First-principles data

crystal	space group	functional	remark	mean atomic volume [Å3/atom]
SnPb$_{3}$HgSe$_{5}$	Cm	MACE-MPA-0 (machine-learned potential)	doubtful: the cells may differ in a second way, such as a distortion that only some of them made, so their differences needn't come from the stated change	29
Zr2Nb3Fe	R-3m	PBEsol	-	18
NiTa2Se6	C2/m	rVV10	-	23
V$_{2}$Fe$_{3}$S$_{4}$	Cm	MACE-MPA-0 (machine-learned potential)	-	14
BaSnRhGe$_{2}$	Fmm2	BEEF-vdW	-	24
CaPtPdGa2	P4/nmm	r2SCAN+SOC	-	19
Pb$_{6}$S$_{2}$TeSe$_{3}$	C2	PBEsol	-	28
HfSe2I2	P-1	rev-vdW-DF2	-	32
BeSe	P-3m1	LDA	-	17
Cu$_{5}$Zn$_{4}$In	P4/mmm	HSE06	-	14
NaLuSe$_{2}$	R$\bar{3}$m	PBEsol	-	24
PbSnTe$_{2}$	C2/m	PBEsol	-	32
Sn4GeSe10	C2/m	r2SCAN+D3(BJ)-ATM	-	26
Ti$_{3}$MoCo$_{2}$	Cmmm	r2SCAN	-	14
Ti3TaCu2	P4/mmm	PBEsol	-	15
Ba$_{2}$PtPd	P2$_{1}$/m	r2SCAN	-	30